[Boltzmann equation in PET-MAD (on a structure that the potential relaxed and DFT didn't)] PtTiO4 in I41md, temperature: 300, grain: 20: free path beyond which half of the heat is carried at 300 K by the Boltzmann equation in a learned potential = 54.7 nm, mean lattice thermal conductivity in grains of 20 nm at 300 K by the Boltzmann equation in a learned potential = 4.7 W/(m K)
[Boltzmann equation in PET-MAD (on a structure that the potential relaxed and DFT didn't)] GaAl2N3 in P3m1, #156, temperature: 300: free path beyond which half of the heat is carried at 300 K by the Boltzmann equation in a learned potential = 174.8 nm